Computed values

Within LAK, zinc-blende AlP [F-43m] is found to have a compressional wave velocity vp of 8.46 km s⁻¹, a vT of 4.94 km s⁻¹ and a characteristic Debye temperature Θ of 589 K. In experiments on AlP (F-43m), the Debye temperature is 687 K (300 K).

Within RPBE, LaPd2As2 [I4/mmm] is found to have a compressional wave velocity vp of 4.12 km s⁻¹, a vT of 2.03 km s⁻¹ and a characteristic Debye temperature Θ of 247 K. When LaPd2As2 (I4/mmm) is measured, the Debye temperature is 261 K (ThCr2Si2 type, collapsed tetragonal, calorimetric).